Calculated properties

Within ωB97M-V//ωB97X-D3(BJ), the gas-phase dissociation Ru(cod)(CO)⁺ → Ru(cod) + CO⁺ (cod: 1,5-cyclooctadiene) (remark: not checked against measurements) is found to have a dissociation energy (T = 0 K) of 9.62 eV. the gas-phase dissociation GeCl2(py)⁻ → GeCl(py) + Cl⁻ (py: pyridine) was studied in ωB97M-V//ωB97X-D3(BJ) (remark: not checked against measurements), where its dissociation energy (T = 0 K) equals 1.59 eV. Within ωB97M-V//ωB97X-D3(BJ), the gas-phase dissociation TaCl4(OMe)⁺ → TaCl3(OMe) + Cl⁺ (remark: not checked against measurements) is found to have a dissociation energy (T = 0 K) of 7.02 eV. Within ωB97M-V//ωB97X-D3(BJ), the gas-phase reaction SOBr2⁻ → SBr2⁻ + O (remark: not checked against measurements) is found to have a dissociation energy (T = 0 K) of 4.67 eV. the gas-phase dissociation Ir(Me-amd)(cod)⁻ → Ir(cod) + Me-amd⁻ (Me-amd: N,N'-dimethylacetamidinato, cod: 1,5-cyclooctadiene) was studied in ωB97M-V//ωB97X-D3(BJ) (remark: not checked against measurements; more diffuse functions might bind the anion more; the ion is at best metastable; a dipole-bound anion wouldn't show in this basis), where its dissociation energy (T = 0 K) equals 2.73 eV. Within ωB97M-V//ωB97X-D3(BJ), elimination of a neutral F atom from gaseous C2F5CH2OH⁻ (a loosely bound anionic complex) to form CF3CFCH2OH⁻ (parent molecule: 2,2,3,3,3-pentafluoro-1-propanol) (remark: not checked against measurements) is found to have a dissociation energy (T = 0 K) of 3.38 eV. Within ωB97M-V//ωB97X-D3(BJ), the gas-phase dissociation Cu(NMe2)⁺ → Cu⁺ + NMe2 (remark: not checked against measurements; a structure keeps a stray imaginary mode) is found to have a dissociation energy (T = 0 K) of 2.88 eV. Within ωB97M-V//ωB97X-D3(BJ), the gas-phase dissociation Ni(CO)3(CNMe)⁺ → Ni(CO)3 + CNMe⁺ (CNMe: methyl isocyanide) (remark: not checked against measurements; far from the other functionals; the double hybrid and the other functionals disagree) is found to have a dissociation energy (T = 0 K) of 5.71 eV. the gas-phase reaction NiHF⁻ → NiF⁻ + H was studied in ωB97M-V//ωB97X-D3(BJ) (remark: not checked against measurements; a ground state's spin is unsure; an electronic state is unsure), where its dissociation energy (T = 0 K) equals 3.36 eV. Within ωB97M-V//ωB97X-D3(BJ), loss of F⁺ from gas-phase IrF4⁺ leaving neutral IrF3 (remark: not checked against measurements; a ground state's spin is unsure) is found to have a dissociation energy (T = 0 K) of 8.93 eV. the gas-phase dissociation CuF(dmap)⁻ → CuF + dmap⁻ (dmap: 1-dimethylamino-2-propoxo) was studied in ωB97M-V//ωB97X-D3(BJ) (remark: not checked against measurements), where its dissociation energy (T = 0 K) equals 3.41 eV. loss of F⁺ from gas-phase SnF3I⁺ leaving neutral SnF2I was studied in ωB97M-V//ωB97X-D3(BJ) (remark: not checked against measurements), where its dissociation energy (T = 0 K) equals 11.37 eV. the gas-phase reaction TiFCl2⁻ → TiFCl⁻ + Cl was studied in ωB97M-V//ωB97X-D3(BJ) (remark: not checked against measurements; a ground state's spin is unsure), where its dissociation energy (T = 0 K) equals 5.22 eV. the gas-phase dissociation TiCl3(OAc)⁺ → TiCl3⁺ + OAc was studied in ωB97M-V//ωB97X-D3(BJ) (remark: not checked against measurements), where its dissociation energy (T = 0 K) equals 2.86 eV. the gas-phase dissociation CF3CH=CHF⁻ → CF3CHCF⁻ + H (parent molecule: (E)-1,3,3,3-tetrafluoropropene) was studied in ωB97M-V//ωB97X-D3(BJ) (remark: not checked against measurements; the ion is at best metastable), where its dissociation energy (T = 0 K) equals 2.05 eV. the gas-phase Cl-loss channel [HfCl3]⁺ → [HfCl2]⁺ + Cl was studied in ωB97M-V//ωB97X-D3(BJ) (remark: not checked against measurements), where its dissociation energy (T = 0 K) equals 4.93 eV. the gas-phase dissociation Hf(NMe2)(OH)2⁺ → Hf(NMe2)(OH)⁺ + OH was studied in ωB97M-V//ωB97X-D3(BJ) (remark: not checked against measurements), where its dissociation energy (T = 0 K) equals 5.65 eV. Within ωB97M-V//ωB97X-D3(BJ), loss of Cl⁺ from gas-phase MoCl3Br2⁺ leaving neutral MoCl2Br2 (remark: not checked against measurements; a ground state's spin is unsure) is found to have a dissociation energy (T = 0 K) of 5.37 eV. Within ωB97M-V//ωB97X-D3(BJ), the gas-phase dissociation Co(CO)2(NO)(OH2)⁻ (in loosely held pieces) → Co(CO)2(OH2)⁻ (as loosely held pieces) + NO (remark: not checked against measurements; spin-contaminated; a ground state's spin is unsure) is found to have a dissociation energy (T = 0 K) of 2.33 eV. the gas-phase dissociation Nb(O)Me⁺ → NbMe + O⁺ was studied in ωB97M-V//ωB97X-D3(BJ) (remark: not checked against measurements), where its dissociation energy (T = 0 K) equals 14.03 eV. Within ωB97M-V//ωB97X-D3(BJ), the gas-phase dissociation BMe2(NMe3)⁺ → BMe2⁺ + NMe3 (remark: not checked against measurements) is found to have a dissociation energy (T = 0 K) of 2.80 eV. the gas-phase dissociation Zr(OMe)2⁺ → Zr(OMe) + OCH3⁺ (rearranged) was studied in ωB97M-V//ωB97X-D3(BJ) (remark: not checked against measurements), where its dissociation energy (T = 0 K) equals 6.25 eV. Within ωB97M-V//ωB97X-D3(BJ), the gas-phase dissociation SnMe2(NH2)⁻ → SnMe2⁻ + NH2 (remark: not checked against measurements) is found to have a dissociation energy (T = 0 K) of 3.02 eV. Within ωB97M-V//ωB97X-D3(BJ), the gas-phase dissociation GeCl2(NMe2)2⁺ → GeCl(NMe2)2 + Cl⁺ (remark: not checked against measurements) is found to have a dissociation energy (T = 0 K) of 9.03 eV.